Computed values

Bi1 In2 Pd4 Sb1 Zr4 (I-4), (001)-plane biaxial strain: +1.5%; HSE06; ε_⊥ (normal to the (001) plane) -1.408 %
S2 Se1 Zn3 (P-4m2); GLLB-SC; average electron effective mass 0.17 m₀
Li2ZnTi3O8 (P213), -0.8% biaxial strain in the (001) plane; rigid-ion Morse (force field); E_strain 0.770 meV/atom; ⟨σ_∥⟩ (tension positive) -1.480 GPa
Pb6 S1 Se2 Te3 (C2/m); GGA-PBEsol; E_form -0.45 eV/atom
AgHgF3 (Pm-3m); SCAN; density of electronic states g(E) within roughly 0.2 eV on either side of the Fermi level 0.144 states/eV per atom
Ga2As2Se3Te3 (P2/m), -1% uniaxial strain along [010]; HSE06; computed band gap E_g 0.00 eV
strontium scandium zirconium oxide (SrSc2ZrO6) (P4/mmm); GGA-PBEsol; mean atomic volume 12.4 Å³ per atom
Fe-Pt-Cu compound FePt6Cu (P4/mmm); GGA-PBEsol; polycrystalline P-wave velocity 4.522 km/s; transverse elastic wave velocity in the polycrystal 2.235 km/s; elastic Debye temperature θ_D 308.2 K
Fe-Pd-Cu compound FePd8Cu2 (C2/m); EAM (force field); arithmetic mean of the Voigt and Reuss shear moduli 50.97 GPa; E_Hill 140.0 GPa; Poisson's ratio from the Hill-averaged bulk and shear moduli 0.373; polycrystalline P-wave velocity 4.760 km/s; transverse elastic wave velocity in the polycrystal 2.140 km/s; elastic Debye temperature θ_D 297.9 K
lutetium tantalum selenide (LuTaSe4) (P2/c); HSE12s; computed minimum direct band gap 1.221 eV
SrMoTeO6 (P312), on the lattice of SrMnTeO6; r²SCAN; arithmetic mean of the Voigt and Reuss shear moduli 32.48 GPa; E_Hill 90.47 GPa; single-crystal elastic constant C11 245.6 GPa; single-crystal elastic constant C12 185.3 GPa; single-crystal elastic constant C13 90.85 GPa
In2B3N5 (I-4m2); RPA@r2SCAN; E_form -0.21 eV/atom
Co3Ni5 (P4/mmm); PBEsol+DMFT; largest screened d-shell local moment in the paramagnetic phase 1.049 μ_B; largest unscreened (instantaneous) d-shell local moment 1.671 μ_B; quasiparticle mass renormalisation 2.398
F3 Ge3 O4 Sb1 (P1); GW (G0W0@HSE06); computed minimum direct band gap 5.170 eV
Ag2 Br1 F3 Pd1 (Amm2); B1WC; computed band gap E_g 1.80 eV
C10H10FeN4O10 (P-1), at 4.5 GPa; r2SCAN+rVV10; distance from N to its farthest first-shell neighbor 1.366 angstrom; relative volume variation -15.32 %
NbWMoS6 (P3m1); r2SCAN+D3(BJ); density of electronic states g(E) within roughly 0.2 eV on either side of the Fermi level 0.290 states/eV per atom
palladium diselenide (PdSe2) (P2_1/c), (010)-plane biaxial strain: -3%; optB88-vdW; E_strain 13.95 meV/atom; ⟨σ_∥⟩ (tension positive) -3.373 GPa
As2 Ba3 Bi1 Na3 (P-62m); BEEF-vdW; m_h* (harmonic average over directions) 0.246 m₀
Cr-Al compound CrAl3 (I4/mmm), +2% strain along the [001] axis, no transverse cell relaxation; LDA (remark: not the ground state); density of electronic states g(E) within roughly 0.2 eV on either side of the Fermi level 0.575 states/eV per atom; spin polarization P close to the Fermi level 26.07 %; maximum local spin moment 1.819 μ_B; magnetocrystalline anisotropy energy (positive for an easy axis) 0.012 meV/atom; MCA energy density (+ easy axis, − easy plane) 0.141 MJ/m³; orbital part of the moment on the most strongly magnetic element 0.003 μ_B
YPdMn (Pmma); GGA-PBEsol (remark: not the ground state; doubtful); elastic Debye temperature θ_D 283.4 K
ZnY2GeN4 (I-42m); N12; mean atomic volume 14.4 Å³ per atom
Cu-Cd compound Cu7Cd (Fm-3m); LDA; E_form 0.07 eV/atom
scandium yttrium gallium nitride (Sc3YGaN5) (Imm2); PET-MAD-S 1.6 (machine-learned potential); mean atomic volume 11.7 Å³ per atom